DFT results

Q: What does r2SCAN meta-GGA give for ScZn2Ge2 (space group Cmcm)?
A: The Sc 3d partial density of states at the Fermi level per eV per Sc atom is 0.44, the Zn 3d partial density of states at the Fermi level per eV per Zn atom is 0.005, the Ge 4s partial density of states at the Fermi level per eV per Ge atom is 0.029 and the Ge 4p partial density of states at the Fermi level per eV per Ge atom is 0.23.

Q: What does r2SCAN meta-GGA give for orthorhombic AgSnGe2Se4 (space group Fmm2)?
A: The Ag 4d partial density of states at the Fermi level per eV per Ag atom is 0.21, the Sn 5s partial density of states at the Fermi level per eV per Sn atom is 0.33, the Sn 5p partial density of states at the Fermi level per eV per Sn atom is 0.14, the Ge 4s partial density of states at the Fermi level per eV per Ge atom is 0.060, the Ge 4p partial density of states at the Fermi level per eV per Ge atom is 0.084 and the Se 4p partial density of states at the Fermi level per eV per Se atom is 0.36.

Task: estimate the r2SCAN meta-GGA result for tetragonal RuRh6Zn (space group P4/mmm).
Answer: Ru 4d partial density of states at the Fermi level per eV per Ru atom 1.17, Rh 4d partial density of states at the Fermi level per eV per Rh atom 0.91 and Zn 3d partial density of states at the Fermi level per eV per Zn atom 0.029

Q: What does r2SCAN meta-GGA give for TiV4Al (space group Cmmm)?
A: The Ti 3d partial density of states at the Fermi level per eV per Ti atom is 0.85, the V 3d partial density of states at the Fermi level per eV per V atom is 0.75 and the Al 3p partial density of states at the Fermi level per eV per Al atom is 0.21.